DFT results

ordered InSb0.75P0.25 (space group Pmm2); r2SCAN+rVV10; V/N 32 Å³/atom
Ba15O14 (space group R-3m); r2SCAN, from the optical spectrum; ħω_p (Drude) 1.19 eV